Calculated properties

* melilite-type Sr₂MnGe₂O₇, (110) surface, GeO termination above 2 O and, on the other side, Sr termination above 2 O: r2SCAN+U mean surface energy 1.03 J/m², empty surface states below conduction bottom 0.40 eV, mean tensile surface stress averaged over directions -0.1 N/m
* orthorhombic TbAgAs₂ (Pnma), (100) surface, Tb termination above As and, on the other side, 2 As termination above Tb: r2SCAN mean surface energy 1.37 J/m², mean tensile surface stress averaged over directions -0.9 N/m